First-principles data

[r2SCAN meta-GGA] monoclinic ZrO2 in P21/c, Tc_Zr, in the q = +3 charge state (remark: such values missed their lab check): initial-state ΔEB(O 1s), defective minus perfect crystal, for a single atom 1.8 Å from the defect centre (lower signed value of 2 site types there) = 2.36 eV, initial-state O 1s core-level binding energy shift relative to the pristine crystal for an atom 1.8 Å from the defect center (higher value of 2 inequivalent site types at that distance) = 2.80 eV, initial-state ΔEB(O 1s), defective minus perfect crystal, for a single atom 1.9 Å from the defect centre (lower signed value of 2 site types there) = 1.81 eV, initial-state O 1s core-level binding energy shift relative to the pristine crystal for an atom 1.9 Å from the defect center (higher value of 2 inequivalent site types at that distance) = 2.06 eV, initial-state shift in O 1s core-electron binding energy (ΔCEBE) from its perfect-crystal value, for a single atom 2.0 Å from the defect center = 1.42 eV, initial-state shift in O 1s core-electron binding energy (ΔCEBE) from its perfect-crystal value, for a single atom 2.2 Å from the defect center = 0.96 eV
[r2SCAN meta-GGA] A-type La2O3, Hf_La–Hf_La center, 0 charge state, on the oxygen site with 4 lanthanum neighbors between 2.37 and 2.45 Å (remark: such values missed their lab check): initial-state shift in O 1s core-electron binding energy (ΔCEBE) from its perfect-crystal value, for a single atom 4.0 Å from the defect center = 0.37 eV, initial-state shift in O 1s core-electron binding energy (ΔCEBE) from its perfect-crystal value, for a single atom 4.3 Å from the defect center = 0.37 eV
[r2SCAN meta-GGA] monoclinic HfO2, Cu_i–Al_Hf center, in the q = -2 charge state (remark: such values missed their lab check): initial-state ΔEB(O 1s), defective minus perfect crystal, for a single atom 3.1 Å from the defect centre (lower signed value of 2 site types there) = -1.01 eV, initial-state O 1s core-level binding energy shift relative to the pristine crystal for an atom 3.1 Å from the defect center (higher value of 2 inequivalent site types at that distance) = -0.31 eV, initial-state contribution to the O 1s XPS binding-energy shift from the pristine crystal, averaged over 2 atoms 3.3 Å from the defect centre = -0.34 eV, initial-state shift in O 1s core-electron binding energy (ΔCEBE) from its perfect-crystal value, for a single atom 3.7 Å from the defect center = -0.49 eV, initial-state shift in O 1s core-electron binding energy (ΔCEBE) from its perfect-crystal value, for a single atom 4.1 Å from the defect center = -0.62 eV, initial-state shift in O 1s core-electron binding energy (ΔCEBE) from its perfect-crystal value, for a single atom 5.6 Å from the defect center = -0.59 eV
[r2SCAN meta-GGA] α-Al2O3 in R-3c, Hf on Al's site next to Y on Al's site, charge +1 (remark: such values missed their lab check): initial-state contribution to the O 1s XPS binding-energy shift from the pristine crystal, averaged over 3 atoms 1.6 Å from the defect centre = 0.49 eV, initial-state contribution to the O 1s XPS binding-energy shift from the pristine crystal, averaged over 3 atoms 2.8 Å from the defect centre = 0.07 eV, initial-state contribution to the O 1s XPS binding-energy shift from the pristine crystal, averaged over 3 atoms 3.0 Å from the defect centre = 0.77 eV, initial-state contribution to the O 1s XPS binding-energy shift from the pristine crystal, averaged over 3 atoms 4.4 Å from the defect centre = 0.51 eV